Computed values

Q: What does WC give for the (11-20) surface of Ag3Cu4 (space group R-3m) (5.5 Å film) (remark: doubtful: it includes the strain energy of another functional's geometry)?
A: The surface formation energy is 1.56 J/m².

Q: What does hybrid DFT (HSE06) give for S incorporated on the C sublattice (S$_{C}$) in orthorhombic C1 V3 (space group No. 63) (1 out of 6)?
A: The energy of substitution is -0.63 eV.